DFT results

At the r2SCAN+U level, MnHfO$_{3}$ in #148 shows a net magnetic moment μ of 0.00 μB/atom.
At the r2SCAN level, Ti4TaC2N3 in R-3m shows a net magnetic moment μ of 0.00 μB/atom.
According to HSE06, GeO2 in R3 has a net magnetic moment μ of 0.00 μB/atom.
At the r2SCAN+U level, orthorhombic KMnO2 in Pna21 shows a net magnetic moment μ of 0.00 μB/atom.
According to r2SCAN, inverse perovskite Ca$_{3}$PbO has a net magnetic moment μ of 0.00 μB/atom.
According to rev-vdW-DF2, tungsten sulfide selenide in #160 has a net magnetic moment μ of 0.00 μB/atom.
According to r2SCAN, CoBe3 in Pmmn has a net magnetic moment μ of 0.20 μB/atom.
At the r2SCAN+rVV10 level, Hf2Zr3Pt3B in P63/mcm shows a net magnetic moment μ of 0.00 μB/atom.
According to r2SCAN, KAgZnF$_{6}$ in #166 has a net magnetic moment μ of 0.00 μB/atom.
At the r2SCAN+rVV10 level, mercury oxide in #167 shows a net magnetic moment μ of 0.00 μB/atom.
According to r2SCAN+rVV10, K$_{2}$TlBiCl$_{6}$ in #14 has a net magnetic moment μ of 0.00 μB/atom.
According to r2SCAN, half-Heusler HoPdSb (remark: 4f moments left out) has a net magnetic moment μ of 0.00 μB/atom.
According to PBE, SrSiB2O6 in Ama2 has a net magnetic moment μ of 0.00 μB/atom.
At the r2SCAN level, MgTiNi$_{2}$ in #225 shows a net magnetic moment μ of 0.00 μB/atom.
According to PBE, YGaF6 in P-31c has a net magnetic moment μ of 0.00 μB/atom.
According to r2SCAN, SbSeI in F-43m has a net magnetic moment μ of 0.00 μB/atom.
At the r2SCAN level, CaCoRh2B2 in Cmmm shows a net magnetic moment μ of 0.00 μB/atom.
According to r2SCAN, Lu2Ni17 in R-3m has a net magnetic moment μ of 0.47 μB/atom. Experiment gives Lu2Ni17 (P63/mmc) a saturation moment per atom of 0.263 μB (possible nickel contamination, not corrected).
According to r2SCAN+U, MnGeF$_{6}$ in #148 has a net magnetic moment μ of 0.00 μB/atom.
According to r2SCAN+D3, BaHfSe$_{3}$ in #62 has a net magnetic moment μ of 0.00 μB/atom.
According to r2SCAN, monoclinic RbPdAuCl4 in P2/c has a net magnetic moment μ of 0.00 μB/atom.
According to r2SCAN+rVV10, inverse perovskite Sc$_{3}$InC has a net magnetic moment μ of 0.00 μB/atom.
At the PBE level, Mg4Ir7As6 in Im-3m shows a net magnetic moment μ of 0.00 μB/atom.
At the r2SCAN+U level, CrAcO3 in Pm-3m shows a net magnetic moment μ of 0.00 μB/atom.